CO2 (Pa-3), (111) surface
functional: r²SCAN+rVV10
E_vac − E_VBM: 9.23 eV

Ca1 Li1 N1 (#62)
functional: r²SCAN
electronic dielectric constant used for the polaron calculation: 5.28
static relative permittivity εs entering the polaron model: 12.1
average energy of the polar LO modes: 65 meV

Co2 Ga1 Ta1 (#225), (331) slab
functional: r²SCAN
workfunction: 4.56 eV

Na6ZnO4 (P63mc)
functional: r²SCAN+rVV10
E_form: -1.49 eV/atom

LiNiSbO4 (P4122), (110) surface, slab: large
functional: the study of adsorption in HSE06 (starting from r²SCAN's structures)
ΔE_ads(NH3) at the HSE06 level: -0.90 eV

InSiS3 (P-31m), neutral Si vacancy, Si-rich
functional: r²SCAN+rVV10
defect formation enthalpy ΔHf: 3.05 eV

ZrIn3 (I4/mmm), (001) surface
functional: r²SCAN
r2SCAN E_ads(NH3, molecular): -1.07 eV

Cu3 Ni1 O6 (#10)
functional: r²SCAN
average volume per atom: 9.4 Å^3/atom